First-principles data

| crystal | case | method | remark | result |
|---|---|---|---|---|
| cubic In2O3 | tellurium replacing oxygen, net spin 0 μB at charge +2 and 1 μB at charge +1 | HISS | one charge is never the lowest (negative U); such values missed their lab check | E_opt (vertical), electron photoionization to the conduction band from charge +1 2.09 eV |
| C-type Y2O3 | vacancy–aluminum defect pair (V_O–Al_Y), charge +1, spin 1/2, on the Y site with 6 O at a mean 2.28 Å, about C1 symmetry, nucleus: Y with 5 O at 2.20 to 2.34 Å, 4.1 Å from the atom with the most spin | PBEsol on HSE06 geometries | hardly checked against measurements for such a metal; the orbital term is left out, and may be large; the isotropic part lacks core polarization | ⁸⁹Y isotropic hyperfine coupling constant -75.6 MHz; ⁸⁹Y dipolar hyperfine coupling constant T (A∥ = A_iso + 2T) -4.60 MHz |
| amorphous Al2O3 on amorphous In3GaZn2O8 | O atom (bonded to 3 Al at 1.79 to 1.86 Å; 2.5 Å from the defect's centre; 4.6 Å into the amorphous Al2O3 from the interface) at an O vacancy (charge 0; 3.3 Å into the amorphous Al2O3 from the interface) in a stack | hybrid DFT (HSE06) | one small model of the interface | ground-state O partial charge from intrinsic atomic orbitals -0.90 e |
| aqueous-phase F⁻ attack that cleaves the Si–N bond of the SiN_x model cluster Si(NH2)3-NH2 | 4 further explicit waters, etchant at 1 mol/L, associative path | PBE0-D3(BJ)/SMD//B3LYP-D4 | this method missed its lab check | ΔG‡ for Si-N bond cleavage via TS3 measured from the separated reactants at 25 °C 47.0 kJ mol⁻¹; Gibbs free energy of the product complex relative to the separated reactants at 25 °C -16.5 kJ mol⁻¹ |